DFT results

[r2SCAN+rVV10] cubic NiAlGe(110) surface (No. 216), 3.9 Å film: work function φ = 4.78 eV
[DFT (PBEsol)] rhombohedral Ca3La2(11-20) surface (No. 166), 5.6 Å film: electronic DOS in a window of about ±0.2 eV centered on the Fermi energy = 1.641 states/eV per atom
[DFT (PBEsol)] SrAl2Ge2O8 (P-3) (remark: doubtful): m_h* (harmonic average over directions) = 5.682 m_0
[N12-SX] BeCd4SSe4 (R3m): calculated E_gap = 1.83 eV
[hybrid DFT (HSE06)] hexagonal LaRhGe(11-20) surface (No. 194), 6.4 Å film (remark: doubtful: it includes the strain energy of another functional's geometry): surface formation energy = 1.31 J/m2
[DFT (r2SCAN)] Y2GaSi2, (100) film, about 8 Å thick (on the ordered crystal's own axes), with Lu for the outermost Y: work function φ = 3.86 eV
[DFT (PBEsol)] tetragonal CoPt2Pd(110) surface (No. 123), 3.8 Å film: calculated E_gap = 0.00 eV
[r2SCAN+rVV10] Hf5Zn2Al (Fmmm): electronic DOS in a window of about ±0.4 eV centered on the Fermi energy = 0.752 states/eV per atom
[SevenNet-l3i5 (machine-learned potential)] monoclinic ordered Hf0.75Zr0.25MoSi (No. 6): formation energy from the elements = -0.73 eV/atom
[optPBE-vdW] PdAuAg4 (C2/m) (remark: doubtful: it includes the strain energy of another functional's geometry): formation energy from the elements = -0.06 eV/atom
[OFR2] Nb3W5 (Im-3m), neutral C interstitial, 32-atom cell, W-rich (remark: doubtful: it includes the strain energy of another functional's geometry): energy of formation = 0.45 eV
[DFT (PBEsol)] monoclinic ordered PdSe0.5S1.5 (No. 4): K_0 = 41 GPa
[WC] Hf2TaAu (P4/mmm), (110) surface, 11.8 Å film: work function φ = 4.21 eV
[DFT (r2SCAN)] rhombohedral Sc2InS (No. 166): lattice parameter along the a axis = 3.573 angstrom, cell parameter along the c axis = 22.66 angstrom
[DFT (r2SCAN)] hexagonal elemental tin(0001) surface (No. 194), 3.8 Å film, hydrogen-capped: centre-to-centre vertical distance between the film's highest and lowest atoms other than hydrogen = 0.838 angstrom, shortest distance between non-H atoms = 2.804 angstrom
[DFT (r2SCAN)] monoclinic LaAuO3 (No. 11), Co replacing Au (Co_Au), 1 in 6: calculated widest DOS gap near the Fermi level E_F = 1.517 eV, calculated HOMO-LUMO energy gap ΔE_HL = 1.517 eV
[HISS] monoclinic Ni2ZnSn2Pb2 (No. 8): volume per atom = 20.4 Å³ per atom
[vdW-DF-cx] monoclinic AuCu4 (No. 12), neutral Au monovacancy (V_Au), 30-atom cell: electronic DOS in a window of about ±0.4 eV centered on the Fermi energy = 0.285 states/eV per atom
[DFT (LDA)] Mg13Ag2 (P-1), Cu substituting for Ag, 1 in 6 (remark: doubtful: it includes the strain energy of another functional's geometry): energy of substitution = 0.63 eV
[DFT (PBEsol)] orthorhombic CaAuZn2(010) surface (No. 63), 9.9 Å film: work function φ = 2.90 eV
[rVV10] AlGaS2I2 (Pc): m_e* = 0.31 m_0
[PET-OMAD-S (machine-learned potential)] monoclinic AgCd2GaS2Se2 (No. 6), Zn replacing Ga (Zn_Ga), 1 in 4: energy of substitution = -0.10 eV
[PBEsol+DMFT] cubic CrNi3S4 (No. 215), neutral B interstitial (B_i), 32-atom cell: maximum dynamically screened moment of a d shell in the paramagnetic state = 0.239 μ_B, maximum short-time (τ = 0) d-shell moment = 1.920 μ_B
[PBEsol+DMFT] trigonal ordered Ta0.5Nb0.5N (No. 164): maximum dynamically screened moment of a d shell in the paramagnetic state = 0.047 μ_B, maximum short-time (τ = 0) d-shell moment = 1.600 μ_B